DFT results

When Ti3Ge (space group Cmcm, #63) is calculated with r2SCAN, the Vzz(Ge) is -2.86 ×10²¹ V/m², the asymmetry parameter of the electric field gradient at Ge is 0.67, the Ge quadrupolar coupling constant CQ (absolute value) is 13.5 MHz and the highest nuclear quadrupole resonance frequency of germanium is 2.17 MHz.
When NaAlP2O7 (space group P2_1/c, #14) is calculated with r2SCAN, the Vzz(Na) is -1.18 ×10²¹ V/m², the asymmetry parameter of the electric field gradient at Na is 0.20, the Na quadrupolar coupling constant CQ (absolute value) is 2.96 MHz, the highest nuclear quadrupole resonance frequency of sodium is 1.49 MHz, the Vzz(Al) is -0.40 ×10²¹ V/m² and the asymmetry parameter of the electric field gradient at Al is 0.72.
When C32H16I2N8Sn (space group P-1, #2) is calculated with r²SCAN+rVV10, the Vzz(Sn) is 13.1 ×10²¹ V/m², the asymmetry parameter of the electric field gradient at Sn is 0.17, the Vzz(I) is 40.7 ×10²¹ V/m², the asymmetry parameter of the electric field gradient at I is 0.01, the I quadrupolar coupling constant CQ (absolute value) is 677 MHz and the highest nuclear quadrupole resonance frequency of iodine is 203 MHz.
We ran r²SCAN+rVV10 on K3PaTi2Te6 (space group C2/m) and found that its Vzz(Ti) is -3.11 ×10²¹ V/m², its asymmetry parameter of the electric field gradient at Ti is 0.51, its Ti quadrupolar coupling constant CQ (absolute value) is 18.6 MHz and its highest nuclear quadrupole resonance frequency of titanium is 3.87 MHz.
We ran r²SCAN+rVV10 on C5H5NOS (space group Pna2_1, #33) and found that its Vzz(O) is -17.4 ×10²¹ V/m², its asymmetry parameter of the electric field gradient at O is 0.21, its O quadrupolar coupling constant CQ (absolute value) is 10.8 MHz, its highest nuclear quadrupole resonance frequency of oxygen is 3.21 MHz, its Vzz(N) is -8.32 ×10²¹ V/m² and its asymmetry parameter of the electric field gradient at N is 0.11.
When C11H7ClO3 (space group P-1) is calculated with r²SCAN+rVV10, the Vzz(Cl) is 34.8 ×10²¹ V/m², the asymmetry parameter of the electric field gradient at Cl is 0.12, the Cl quadrupolar coupling constant CQ (absolute value) is 68.8 MHz and the highest nuclear quadrupole resonance frequency of chlorine is 34.5 MHz.
When CsTaCl2F4 (space group P4_2/mcm, #132) is calculated with r2SCAN, the Vzz(Cs) is -6.11 ×10²¹ V/m², the asymmetry parameter of the electric field gradient at Cs is 0.00, the Cs quadrupolar coupling constant CQ (absolute value) is 0.507 MHz, the highest nuclear quadrupole resonance frequency of cesium is 0.109 MHz, the Vzz(Ta) is 37.7 ×10²¹ V/m² and the asymmetry parameter of the electric field gradient at Ta is 0.05.
When Pd6Ag2S (space group Fm-3m) is calculated with r2SCAN, the Vzz(Ag) is 0.00 ×10²¹ V/m² and the Vzz(S) is 0.00 ×10²¹ V/m².